Mg2Ge2PSb3 (C2) by optB86b-vdW -> ΔHf -0.1 eV atom⁻¹
ScTaC2 (R3m, No. 160) by SevenNet-0 (machine-learned potential) -> ΔHf -0.5 eV atom⁻¹
KIF2 (P63/mmc, No. 194) by DFT (PBEsol) -> ΔHf -1.9 eV atom⁻¹
MoTi3Si4 (Pmm2, No. 25) by r2SCAN meta-GGA -> ΔHf -0.4 eV atom⁻¹
CaBi2SO3 (Cm) by SevenNet-0 (machine-learned potential) -> ΔHf -1.5 eV atom⁻¹
In2AlGaN2Sb2 (Pm, No. 6) by DFT-LDA -> ΔHf -0.2 eV atom⁻¹
Pb4CdSTe4 (R3m, No. 160) by DFT-LDA -> ΔHf -0.4 eV atom⁻¹
TaV2Ru (F-43m, No. 216) by optB88-vdW (remark: doubtful: it includes the strain energy of another functional's geometry) -> ΔHf -0.3 eV atom⁻¹
RbZnP (P-6m2, No. 187) by r2SCAN meta-GGA -> ΔHf -0.5 eV atom⁻¹
MgScZr2 (P4mm) by MS0 -> ΔHf 0.0 eV atom⁻¹
CsIrSe2 (R-3m, No. 166) by SevenNet-l3i5 (machine-learned potential) -> ΔHf -0.5 eV atom⁻¹
Ta3B2 (P4/mbm, No. 127) by DFT-LDA -> ΔHf -0.7 eV atom⁻¹
Ba3GaO4F (I4/mcm, No. 140) by r2SCAN meta-GGA -> ΔHf -3.0 eV atom⁻¹
Ru4Al3Ge (P4/mmm, No. 123) by r2SCAN meta-GGA -> ΔHf -0.6 eV atom⁻¹
ZrPt2Se4Te2 (P3m1, No. 156) by TM (remark: doubtful: it includes the strain energy of another functional's geometry) -> ΔHf -0.6 eV atom⁻¹
LuTiAl6 (P4/mmm) by DFT (PBEsol) -> ΔHf -0.4 eV atom⁻¹